r2SCAN predicts that Ag$_{2}$BiO$_{4}$ (P2/m, no. 10) has a magnetic moment of 0.00 Bohr magnetons per atom. PBEsol predicts that YPtPb (P-62m, no. 189) has a formation energy per atom of -0.87 eV atom⁻¹. HSE06 gives ScOI (P63/m) a magnetic moment of 0.00 Bohr magnetons per atom. r2SCAN predicts that ZrNi$_{4}$In (F-43m, no. 216) has a mean atomic volume of 13.5 Å³/atom. PET-MAD gives the (102) surface plane of LaCuGeO (P4/nmm, no. 129) an adsorption energy of intact NH$_{3}$ from a machine-learned potential, with geometries optimized by the same potential of -0.77 eV. r2SCAN gives the (010) surface plane of Li$_{2}$W$_{2}$O$_{7}$ (P-1, no. 2) a surface formation energy of 0.40 J/m^2. r2SCAN predicts that ordered In$_{0.25}$Al$_{0.75}$N (I-42m, no. 121) has a density of 4.54 g/cm³, a formation energy with respect to competing phases of 54 meV/atom and an E$_{coh}$ of 5.24 eV atom⁻¹. LDA predicts that TiN has a shear modulus μ of 214 GPa and a Young's modulus E of 525 GPa. In the lab, it shows a shear modulus of 192 GPa (cubic) and a Young's modulus of 440 GPa. RPA, on RPBE's structures predicts that the (0001) surface plane of ZrNbRh$_{6}$ (P6$_{3}$/mmc, no. 194) has a RPA adsorption energy of H of -0.83 eV. r2SCAN gives Mn2CoSn3 (Cmmm) a shear modulus μ of 47 GPa and a Young's modulus E of 114 GPa. a learned potential, on slabs that it relaxed and DFT didn't gives Cu2Ta3HS6 (P63/mcm) (face: (0 0 1)) a Wulff-averaged surface energy from slabs optimized by a machine learning interatomic potential without DFT relaxation of 0.81 J/m^2, an area fraction of the dominant facet family in the Wulff shape (MLIP-relaxed slabs, no DFT relaxation) of 74 %, a flatness of the Wulff polyhedron based on surface slabs relaxed only with a machine-learned force field of 1.47, an equilibrium crystal shape (ECS) elongation from MLFF-relaxed slabs without DFT relaxation of 1, a sphericity Ψ of the Wulff construction from slabs optimized with a machine-learned interatomic potential and not with DFT of 0.91 and an area fraction of {001} facets in the Wulff shape (MLIP-relaxed slabs, no DFT relaxation) of 20 %. r2SCAN gives VSiAs (P4/nmm, no. 129) a mean atomic volume of 14.2 Å³/atom. r2SCAN gives the (211) surface plane of Tm$_{2}$Ru$_{3}$Ge$_{5}$ (Ibam, no. 72) a work function φ of 4.22 eV. r2SCAN predicts that the (01-12) surface plane of KZr$_{2}$N$_{2}$Se$_{2}$ (R-3m, no. 166) has a surface formation energy of 0.40 J/m^2. HISS predicts that Li$_{2}$ZnS$_{2}$ (P4$_{2}$/nmc, no. 137) has a calculated bandgap energy E$_{g}$ from HISS of 4.23 eV and a calculated HISS minimum direct gap minus fundamental gap of 0.00 eV. r²SCAN+rVV10 gives NbW2Se2S3Cl (Pm) a bulk modulus B$_{0}$ of 54 GPa.